Task: estimate the LDA result for LaYSeTe in R3m.
Answer: volume 27.0 Å³/atom

Q: What does SevenNet-l3i5 (machine-learned potential) give for monoclinic CoAgTe4 in P2/m, No. 10?
A: The formation energy is -0.12 eV/atom.

Q: What does GGA-PBEsol give for tetragonal BaPtCd3 in I4mm, No. 107 (constrained to the BaPtIn3 lattice)?
A: The lowest optical phonon at the zone centre (negative if imaginary) is 34.96 cm⁻¹.

Q: What does r²SCAN give for rhombohedral HYSe2 in R3m, No. 160?
A: The formation energy is -0.91 eV/atom.

Task: estimate the MACE-MPA-0 (machine-learned potential) result for orthorhombic Lu2MnCo2 in Immm, No. 71 (constrained to the Y2MnCo2 lattice).
Answer: lowest optical phonon at the zone centre (negative if imaginary) 82.49 cm⁻¹

Task: estimate the PET-OMat-S (machine-learned potential) result for trigonal Ga5AlP4As2 in P3m1, No. 156.
Answer: elastic constant C44 34.71 GPa, Poisson's ratio (Hill average) 0.235, Vickers hardness (empirical estimate) 6.110 GPa, longitudinal speed of sound in a polycrystal 5.366 km/s, transverse speed of sound in a polycrystal 3.160 km/s and elastic Debye temperature 371.1 K

Task: estimate the LAK result for rhombohedral Pb4CdS3Se2 in R3m, No. 160 (remark: doubtful: it includes the strain energy of another functional's geometry).
Answer: formation energy -0.73 eV/atom

Task: estimate the GGA-PBEsol result for rhombohedral Ba2CuO2F in R-3m, No. 166.
Answer: formation energy -2.43 eV/atom

Task: estimate the mTASK result for rhombohedral MgCdO2 in R-3m, No. 166.
Answer: computed band gap 2.91 eV

Task: estimate the r²SCAN result for tetragonal Mg6ZnO7 in I4/mmm, No. 139 (+1.6% (110) biaxial strain).
Answer: lattice constant a 2.984 Å, lattice constant c 29.93 Å, density 4.029 g/cm³, mean distance to the nearest neighbour 2.082 Å, shortest distance from Zn to its first shell of neighbours 2.082 Å and longest distance from Zn to its first shell of neighbours 2.173 Å

Q: What does r²SCAN give for monoclinic RhCuTe4 in P2/m, No. 10 ([100] axis strained uniaxially by -0.8%)?
A: The longest distance from Cu to its first shell of neighbours is 3.101 Å and the mean transverse strain is 0.104 %.

Task: estimate the GGA-PBEsol result for tetragonal TiPtCu2 in I4/mmm, No. 139.
Answer: formation energy -0.44 eV/atom

Task: estimate the r²SCAN result for triclinic Ag2CdGeSe2S2 in P1, No. 1.
Answer: volume 24.6 Å³/atom

Task: estimate the HSE result for MgPb2S2Se in I4/mmm.
Answer: volume 24.8 Å³/atom

Task: estimate the HSEsol result for tetragonal NaAu2Cl3 in I4/mmm, No. 139.
Answer: computed band gap 1.83 eV

Task: estimate the HSE result for tetragonal B5N4P in I-4, No. 82.
Answer: computed band gap 4.27 eV

Q: What does GGA-PBEsol give for Ag5Sn in P-62m?
A: The volume is 17.6 Å³/atom.

Task: estimate the LDA result for hexagonal YPt2Al3 in P6/mmm, No. 191.
Answer: lowest optical phonon at the zone centre (negative if imaginary) 99.83 cm⁻¹

Q: What does SevenNet-0+D3(BJ) (machine-learned potential) give for InGa3TeSe2S in Cm?
A: The volume is 26.6 Å³/atom.

Q: What does AM05 give for cubic Y3InN in Pm-3m, No. 221 (+2.25% (001) biaxial strain)?
A: The density of states within about 0.2 eV of the Fermi level is 0.403 states/eV per atom, the energy relative to the unstrained cell is 13.56 meV/atom and the mean in-plane stress, positive in tension is 4.191 GPa.

Task: estimate the GGA-PBEsol result for RbKTe5 in Cm.
Answer: mean distance from the Te site to its first shell of neighbours 2.967 Å

Q: What does LDA give for Li4AgCl5 in R-3m?
A: The volume is 16.2 Å³/atom.

Task: estimate the PET-MAD-S 1.6 (machine-learned potential) result for orthorhombic Rb5ClI4 in Immm, No. 71.
Answer: volume 47.5 Å³/atom

Q: What does PET-OMat-S+D3(BJ) (machine-learned potential) give for orthorhombic Lu2S2BrI in Pmm2, No. 25?
A: The lowest optical phonon at the zone centre (negative if imaginary) is 41.69 cm⁻¹.